Computed values

We ran PET-MAD-S 1.6+D3(BJ) (machine-learned potential) on I replacing Te (I_{Te}) (site 2 of 3) in Cd3SeTe2 in P-4m2 (1 out of 8) and found that its substitution energy is 0.26 eV.
We ran DFT (r2SCAN) on B replacing N (B_{N}) in Zr6CN in P-31c (1 out of 4) and found that its substitution energy is 3.55 eV.
We ran optB88-vdW on Ca substituting for Hf in HfO2 in Pca21 (1 in 8) (remark: doubtful: it includes the strain energy of another functional's geometry) and found that its substitution energy is 6.37 eV.
We ran PET-MAD-S 1.6 (machine-learned potential) on Ta replacing Nb (Ta_{Nb}) (site 2 of 4) in MoNb4CN4 in P3m1 (1 out of 16) and found that its substitution energy is -0.05 eV.
When Sn substituting for Al in SrInAlGe2 in P3m1 (1 in 9) is calculated with rev-vdW-DF2 (remark: doubtful: it includes the strain energy of another functional's geometry), the substitution energy is 0.51 eV.
We ran DFT (PBEsol) on Ge replacing In (Ge_{In}) (10-fold site) in Ni-In compound NiIn5 in I4/mcm (1 out of 20) and found that its substitution energy is 0.22 eV.
We ran DFT (LDA) on As replacing Se (As_{Se}) in 2H-NbSe2 (1 out of 16) (remark: doubtful: it includes the strain energy of another functional's geometry) and found that its substitution energy is 1.63 eV.
When vanadium replacing W in MoWS2Se2 in Pmn21 (1 out of 4) is calculated with rVV10, the substitution energy is -0.31 eV.
We ran mBEEF on Al replacing Sn (Al_{Sn}) (site 2 of 2) in zirconium niobium tin sulfide ZrNbSn2S8 in Pm (1 out of 8) (remark: doubtful: it includes the strain energy of another functional's geometry) and found that its substitution energy is -1.70 eV.
When Mn replacing Cu (Mn_{Cu}) in copper cobalt tin sulfide Cu2CoSnS4 in I-42m (1 out of 8) is calculated with MACE-MPA-0 (machine-learned potential), the substitution energy is -0.31 eV.
We ran HSE06+D3(BJ) on Ge replacing In (Ge_{In}) in platinum indium fluoride PtInF6 in C2/m (1 out of 4) (remark: doubtful: it relaxed to a cell whose proportions differ from the given one's by over 8%) and found that its substitution energy is -0.43 eV.
When Cd replacing Ag (Cd_{Ag}) (site 1 of 2) in Ag-Sn compound Ag3Sn in I4/mmm (1 out of 24) is calculated with hybrid DFT (HSE06), the substitution energy is 0.14 eV.
When Si substituting for Sb in SnSb3 in R-3m (1 in 24) is calculated with hybrid DFT (HSE06), the substitution energy is 0.91 eV.
We ran DFT (LDA) on Cu replacing Co (Cu_{Co}) in B2 CoSi (1 out of 16) (remark: doubtful) and found that its substitution energy is 1.66 eV.
When O replacing N (O_{N}) (site 3 of 6) in tantalum tungsten nitride TaW2N3 in P3m1 (1 out of 24) is calculated with DFT (PBEsol), the substitution energy is -1.35 eV.
We ran PET-OMat-S (machine-learned potential) on Sn substituting for Ga (site 1 of 2) in Ga2AlN3 in P31m (1 in 12) and found that its substitution energy is 2.15 eV.